Computed values

Crystal; Space group; Theory; Result
Ti6Ga2C; P-3m1, trigonal; r2SCAN; "area-averaged γ of the equilibrium crystal shape (ECS) 1.92 J m⁻²; area fraction of the dominant facet family in the Wulff shape 34 %; equilibrium crystal shape (ECS) flatness 1; elongation of the equilibrium morphology 1.08; equilibrium morphology sphericity 0.94; formation energy E_f of 5 nm NPs -0.301 eV/atom"
Na2Ti3O7; P21/m, monoclinic; PBEsol; "area-averaged γ of the equilibrium crystal shape (ECS) 0.58 J m⁻²; area fraction of the dominant facet family in the Wulff shape 39 %; equilibrium crystal shape (ECS) flatness 1.41; elongation of the equilibrium morphology 1.21; equilibrium morphology sphericity 0.82; formation energy E_f of 5 nm NPs -2.767 eV/atom"
Sr7In3O2; I4/mmm; r2SCAN; "area-averaged γ of the equilibrium crystal shape (ECS) 0.50 J m⁻²; equilibrium crystal shape (ECS) flatness 1.45; elongation of the equilibrium morphology 1; formation energy E_f of 5 nm NPs -1.101 eV/atom"
Li9AgCd2; P-3m1, trigonal; r2SCAN+rVV10; "area-averaged γ of the equilibrium crystal shape (ECS) 0.682 J m⁻²; equilibrium crystal shape (ECS) flatness 1; elongation of the equilibrium morphology 1; equilibrium morphology sphericity 0.97; formation energy E_f of 5 nm NPs -0.034 eV/atom"